Simulation summary

Task: estimate the r2SCAN result for Y4AsSb2Se [Imma] (Imma order with 62% unlike pairs).
Answer: atomic volume 27.1 Å³ per atom